Sr2PdAg3Sn4 (space group P-4m2) by r2SCAN meta-GGA -> volume-normalised absorption cross-section of a small spherical particle in water over 400–700 nm 28 μm²/μm³, volume-normalised absorption cross-section of a small spherical particle in water over 700–1350 nm 4.9 μm²/μm³